Calculations on a two-dimensional crystal of InSbSe3 (R3m, no. 160) (1 layer) with r²SCAN+D4 yield a hole eff. mass (directional harmonic avg.) of 0.379 m0. Calculations on an In dopant on a Sn site (In_Sn) (site 1 of 3) in ordered Sn0.75Ge0.25O2 (P2, no. 3) (1 in 6) with r2SCAN yield a calculated maximum bandgap in the neighbourhood of the Fermi energy of 1.949 eV and a calculated energy separation between the highest filled and lowest empty states of 0.000 eV. With PBE, we obtain for a neutral Ga vacancy (site 1 of 2) in ScGa2AlN4 (P3m1) (32-atom cell) a maximum local spin moment of 0.483 Bohr magnetons. With PET-OMAD-S (machine-learned potential), we obtain for Hf3CN2 (I4/mmm, no. 139) (remark: without LO-TO splitting) a highest Γ-point phonon frequency of 600 1/cm. With MACE-MPA-0 (machine-learned potential), we obtain for SiC2O6 (C222, no. 21) a highest Gamma-point phonon wavenumber of the calculated cell of 1235 1/cm. Calculations on a Fe dopant on a Mn site (Fe_Mn) in CuAu-I-type PtMn (1 in 16) with PBEsol yield an a of 2.742 Å, a unit-cell edge length c of 3.687 Å, a doped-site bond distance d_avg, averaged over the 12 nearest neighbours of 2.691 Å and a per-atom volume change ΔV/V0 of -0.222 %. With LDA, we obtain for a (100)-oriented surface of LiBGeO4 (I-4, no. 82) (4.6 Å film) an electron affinity of 3.5 eV. With PW91, we obtain for a (111)-oriented surface of L12 AuCu3 (Pm-3m, no. 221) (8.6 Å film) a vacuum work function of 4.9 eV. Calculations on Pt2SSe2Te (P3m1) with PBE+D3(BJ) yield an elastic stiffness coefficient c44 of 48.03 GPa and a Voigt-Reuss-Hill Poisson ratio ν_VRH of 0.248. With vdW-DF2, we obtain for a (110)-oriented surface of full-Heusler MnCo2Si (7.9 Å film) a vacuum work function of 4.7 eV. Calculations on a (010)-oriented surface of B5N2P3 (Imm2, no. 44) (22.2 Å film) with LDA yield a vacuum work function of 5.4 eV. With PBE, we obtain for a (100)-oriented surface of ordered W0.5Mo0.5Si2 (C2/m, no. 12) (7.9 Å film) a vacuum work function of 4.5 eV. With PET-OMat-S (machine-learned potential), we obtain for neutral Al on the Li site (Al_Li) in LiRhAl2 (I4/mmm, no. 139) (under +2% of biaxial strain in the (001) plane, 32-atom cell, from the pure elements) a defect formation enthalpy ΔHf of 0.8 eV. Calculations on a Fe dopant on a Ga site (Fe_Ga) in zinc-blende GaAs (F-43m, no. 216) (1 in 16) with LDA+U yield a maximum local spin moment of 3.606 Bohr magnetons. With PBE, we obtain for In3GaN2As2 (Pm, no. 6) an average In nearest-neighbor distance of 2.225 Å and an average Ga nearest-neighbor distance of 2.008 Å. With rigid-ion Morse (force field), we obtain for SnGeTi2O8 (Pmmm, no. 47) (remark: doubtful: the cell and its end members may not have kept one structure) an energy of mixing ΔE_mix (reference states: GeTiO4 and SnTiO4, both in space group Pmmm) of 9.221 meV/atom. With r2SCAN, we obtain for the (001) surface of α-Sr2VO4 (I4/mmm) (18.9 Å film) a vacuum work function of 2.0 eV. Calculations on neutral Fe on the Ni site (Fe_Ni) in Fe3Co2Ni (P4/mmm, no. 123) (24-atom cell, from the pure elements) with MACE-MPA-0 (machine-learned potential) yield a defect formation enthalpy ΔHf of -0.3 eV. Calculations on ZrTiV2Co4Si4 (Pm, no. 6) with PBEsol yield a near-Fermi-level density of states (DOS, window half-width ≈ 0.4 eV) of 0.815 states/eV per atom. With PBE, we obtain for a neutral vacant Ga site (Va_Ga) (next to 3 P and 1 Sb) in Ga4P2AsSb (R3m, no. 160) (32-atom cell) (remark: doubtful: the moment doesn't fit the electron count, so bands are partly filled on this k-mesh) a total spin magnetic moment of the cell of 0.692 Bohr magnetons and a maximum local spin moment of 0.067 Bohr magnetons. Calculations on Cd5HgS3Te3 (Pm) with Stillinger-Weber (force field) yield an average volume per atom of 29 Å^3/atom. Measurements on Pt (fcc, Fm-3m) find a work function of 5.65 eV (polycrystal). Calculations on a (001)-oriented surface of fcc Pt (13.7 Å film) with PBE yield a vacuum work function of 5.5 eV. Calculations on a (010)-oriented surface of Ru2PtNi (C2/m, no. 12) (4.0 Å film) with r²SCAN+rVV10 yield a vacuum work function of 4.9 eV. Calculations on r-BN (R3m) with LDA (VWN) yield a hole eff. mass (directional harmonic avg.) of 0.900 m0. Calculations on a neutral vacant Hg site (Va_Hg) (site 2 of 3) in Cd3Hg3Se2Te4 (P3m1, no. 156) (36-atom cell, from the pure elements) with PBEsol (remark: doubtful: it includes the strain energy of another functional's geometry) yield a defect formation enthalpy ΔHf of 2.3 eV. Calculations on the (001) surface of Hg3O2Cl2 (P21/c) (6.4 Å film) with PBE (remark: doubtful: the cells may differ in a second way, such as a distortion that only some of them made, so their differences needn't come from the stated change) yield an ionisation energy of 6.6 eV. With PET-OMat-S (machine-learned potential), we obtain for a (010)-oriented surface of Fe3NiSi2 (Amm2, no. 38) (5.8 Å film) a surface energy σ of 1.5 J/m2. Calculations on TaNbMoWSe8 (Pmm2, no. 25) with GFN1-xTB (tight binding) yield a calculated energy gap of 0.0 eV. With LDA, we obtain for a two-dimensional crystal of γ-InSe (R3m, no. 160) (3 layers) a hole eff. mass (directional harmonic avg.) of 1.415 m0. With PBEsol, we obtain for the (10-10) surface of Hf2S (P63/mmc) (8.7 Å film) an average nearest-neighbor distance of 2.545 Å, a distance between the top and bottom atomic planes of the slab of 7.473 Å and a shortest interatomic contact of 2.497 Å. With PET-OMat-S (machine-learned potential), we obtain for Hf2ZrTi2N5 (Imm2) an average volume per atom of 11 Å^3/atom. With PBEsol, we obtain for ordered TiSi0.5Ge0.5 (Cmmm, no. 65) an a of 3.643 Å, a cell length b of 4.324 Å and a unit-cell edge length c of 7.542 Å.